DFT results

Compound	Case	Method	Remark	Result
Si–Ge hydrolysis (cluster: Si(GeH3)3-GeH3, model for: SiGe, reagent and solvent: water)	3 further explicit waters, in pure water, direct path with no adduct	PBE0-D3(BJ)/SMD//B3LYP-D4	this method missed its lab check; no saddle was found, so a constrained structure stands in for it	Gibbs free energy of the first transition state (Si–O formation, Si–Ge cleavage and H transfer) relative to the separated reactants at 25 °C 144.9 kJ mol⁻¹
Si-Si bond oxidation in an aqueous medium with HO2⁻ as the oxidant (silicon represented by a SiH2F-SiH3 cluster)	3 further explicit waters, etchant at 1 mol/L, multistep oxidation	ωB97M-V/C-PCM//B3LYP-D4	this method missed its lab check; no saddle was found, so a constrained structure stands in for it; in ωB97M-V/SMD it lies below a neighboring minimum, so is no barrier from that side	Gibbs free energy change at 25 °C from the separated reactants to transition state 1 (Si-O bond-forming step) 13.1 kJ mol⁻¹
reaction of Si(OH)3-N(SiH3)2 (SiN cluster model) with liquid water to break the Si-N bond	3 further explicit waters, in pure water, associative path	DLPNO-CCSD(T)/CBS//B3LYP-D4 plus ωB97M-V/SMD solvation	this method missed its lab check; in ωB97M-V/SMD it lies below a neighboring minimum, so is no barrier from that side	relative Gibbs free energy of TS1 (Si-O bond forming and 2 H transfers, 25 °C, separated reactants set to zero) 107.3 kJ mol⁻¹
wet-chemical Si-H bond oxidation by aqueous H2O2 in a Si(SiH3)2F-H cluster representing silicon	3 further explicit waters, etchant at 1 mol/L, multistep oxidation	ωB97M-V/C-PCM//B3LYP-D4	this method missed its lab check; in ωB97M-V/SMD it lies below a neighboring minimum, so is no barrier from that side	ΔG at 25 °C from the separated reactants to the first transition state (Si–O bond formation with hydrogen transfer) 43.3 kJ mol⁻¹
SiF3-OSi(NH2)3 + F⁻ reaction in water (Si–O cleavage, silicon oxynitride cluster model)	3 further explicit waters, etchant at 1 mol/L, associative path	LC-ωPBE-D3(BJ)/SMD//B3LYP-D4	this method missed its lab check; no saddle was found, so a constrained structure stands in for it; in ωB97M-V/SMD it lies below a neighboring minimum, so is no barrier from that side	Gibbs free energy change at 25 °C from the separated reactants to transition state 1 (Si-F bond-forming step) 36.1 kJ mol⁻¹
breaking of the Si–F bond in SiH3-F by aqueous OH⁻	3 further explicit waters, etchant at 1 mol/L, associative path	DLPNO-CCSD(T)/CBS//B3LYP-D4 plus ωB97M-V/SMD solvation	this method missed its lab check; no saddle was found, so a constrained structure stands in for it; in ωB97M-V/SMD it lies below a neighboring minimum, so is no barrier from that side	ΔG at 25 °C from the separated reactants to the first transition state (Si–O bond formation with hydrogen transfer) 31.1 kJ mol⁻¹
ethylenediamine-promoted Ge–Si bond hydrolysis of the SiGe cluster model Ge(SiH3)(OH)2-SiH3 in water	3 further explicit waters, etchant at 1 mol/L, associative path	r²SCAN-D4/SMD//B3LYP-D4	this method missed its lab check; in ωB97M-V/SMD it lies below a neighboring minimum, so is no barrier from that side	ΔG at 25 °C from the separated reactants to the first transition state (Ge–O bond formation with hydrogen transfer) 27.5 kJ mol⁻¹
reaction of HF with Ge(OH)3–SiH3 (model compound for SiGe) that cleaves the Ge–Si linkage in aqueous solution	3 further explicit waters, etchant at 1 mol/L, associative path	LC-ωPBE-D3(BJ)/SMD//B3LYP-D4	this method missed its lab check; in ωB97M-V/SMD it lies below a neighboring minimum, so is no barrier from that side	relative Gibbs free energy of TS1 (Ge-F bond forming and 2 H transfers, 25 °C, separated reactants set to zero) 44.4 kJ mol⁻¹; Gibbs free energy of TS2 (Ge–Si bond cleavage) relative to the separated reactants at 25 °C 179.9 kJ mol⁻¹; ΔG(separated reactants → TS3) at 25 °C with 2 H transfers in TS3 175.0 kJ mol⁻¹
Si(CH3)3-OSi(OH)3 (a model compound for silanized oxides or low-k films) undergoing Si–O cleavage by HF2⁻ in aqueous medium	3 further explicit waters, etchant at 1 mol/L, associative path	r²SCAN-D4/SMD//B3LYP-D4	this method missed its lab check; in ωB97M-V/SMD it lies below a neighboring minimum, so is no barrier from that side	relative Gibbs free energy of TS1 (Si-F bond forming and 2 H transfers, 25 °C, separated reactants set to zero) 79.8 kJ mol⁻¹; Gibbs free energy of TS2 (Si–O bond cleavage with H transfer) relative to the separated reactants at 25 °C 70.8 kJ mol⁻¹
aqueous cleavage of the Si-O bond of Si(OSi(OH)3)2F-OSi(OH)3 (a cluster model of SiO2) by water (helped by H3PO4)	3 further explicit waters, etchant at 1 mol/L, associative path	r²SCAN-D4/SMD//B3LYP-D4	this method missed its lab check; in ωB97M-V/SMD it lies below a neighboring minimum, so is no barrier from that side	Gibbs free energy change at 25 °C from the separated reactants to transition state 1 (Si-O bond-forming step) 48.6 kJ mol⁻¹; free energy of the hydrogen-transfer transition state TS2 with respect to the isolated reactants at 25 °C 44.3 kJ mol⁻¹; free energy of the third activated complex (H transfer) relative to the sum of the individual reactant free energies at 25 °C 44.5 kJ mol⁻¹
reaction of H3PO4 with Ga(OH)2(H2O)–NHGa(OH)2(H2O) (model compound for GaN) that cleaves the Ga–N linkage in aqueous solution	3 further explicit waters, etchant at 1 mol/L, a path on which the metal first binds the new group	r²SCAN-D4/SMD//B3LYP-D4	this method missed its lab check; no saddle was found, so a constrained structure stands in for it; includes the metal's uptake of water; the metal may hold too few waters; forms with a further bridge, which can be much lower, were left out	Gibbs free energy change at 25 °C from the separated reactants to transition state 1 (Ga-O bond-forming step) -18.2 kJ mol⁻¹
the aqueous cleavage of the Si-Si bond of Si(OH)F2-SiH3 (a cluster model of silicon) by F⁻	3 further explicit waters, etchant at 1 mol/L, associative path	r²SCAN-D4/SMD//B3LYP-D4	this method missed its lab check; in ωB97M-V/SMD it lies below a neighboring minimum, so is no barrier from that side	Gibbs free energy change at 25 °C from the separated reactants to transition state 1 (Si-F bond-forming step) 8.3 kJ mol⁻¹